Simulation summary

- witherite (BaCO3) (Pnma): PBE0 electronic band gap at the PBE0 level 7.05 eV